Simulation summary

According to transition-state theory on rev-vdW-DF2//r2SCAN+rVV10, tetrakis(dimethylamido)hafnium adsorbed on a full inhibitor layer of isopropanol (bound by iPrOH + OH* → C3H7O* + H2O; 5.0 per nm²) on amorphous HfO2 surface bearing 6.7 OH groups per nm² (1.19 nm² periodic slab model) (remark: not checked against measurements; one patch of a glass that a learned potential made; with estimated vibrations) has a log10 of the rate constant of molecular desorption in s⁻¹ (150 °C) of 12.9.
According to transition-state theory on optB88-vdW//r2SCAN+rVV10, HfCl4 adsorbed on a full inhibitor layer of butanoic acid (bound by nPrCOOH → C4H7O2* + ½ H2; 6.1 per nm²), less one molecule per cell, on bare (111) face of copper (1.48 nm² periodic slab model) (remark: not checked against measurements; it binds more strongly between the inhibitors; rates may be too high at low temperature; with estimated vibrations) has a log10 of the rate constant of molecular desorption in s⁻¹ (150 °C) of 12.3.
At the transition-state theory on rev-vdW-DF2//r2SCAN+rVV10 level, Mo(CO)6 adsorbed on a full inhibitor layer of octylphosphonic acid (bound by OctPO3H2 + OH* → PC8H18O3* + H2O; 4.1 per nm²), less one molecule per cell, on amorphous SiO2 with 4.1 OH per nm² (1.45 nm² cell) (remark: not checked against measurements; one patch of a glass that a learned potential made; the reference layer relaxed to a lower form; the slab has a lower form; with estimated vibrations) shows a log10 of the rate constant of molecular desorption in s⁻¹ (150 °C) of 12.6.
According to transition-state theory on r2SCAN+rVV10, GaCl3 adsorbed on a full inhibitor layer of butanethiol (bound by BuSH → C4H9S* + ½ H2; 5.6 per nm²) on clean TiN(100) (1.78 nm² periodic slab model) (remark: not checked against measurements; the reference layer relaxed to a lower form; with estimated vibrations) has a log10 of the rate constant of molecular desorption in s⁻¹ (150 °C) of 12.5.